Within DFT (r2SCAN), MgPdZn (Imma) is found to have a nearest-neighbour Zn–Zn distance of 2.48 angstrom, a closest Pd–Zn contact distance of 2.56 angstrom and a closest Mg–Pd contact distance of 2.94 angstrom.
Within r²SCAN+rVV10, C12H8CoCuN8O4 (C2/c) is found to have a closest C–H contact distance of 1.08 angstrom, a nearest-neighbour N–N distance of 1.15 angstrom, a closest C–O contact distance of 1.26 angstrom, a closest C–N contact distance of 1.34 angstrom, a nearest-neighbour C–C distance of 1.38 angstrom and a closest Cu–O contact distance of 1.95 angstrom.
C12H9BrN2 (P-1) was studied in r²SCAN+rVV10, where its closest H–N contact distance equals 1.06 angstrom, its closest C–H contact distance equals 1.08 angstrom, its closest C–N contact distance equals 1.33 angstrom and its closest H–Br contact distance equals 2.12 angstrom.
BF5In2 (Cm) was studied in r²SCAN+rVV10, where its closest B–F contact distance equals 1.39 angstrom and its closest In–F contact distance equals 2.15 angstrom.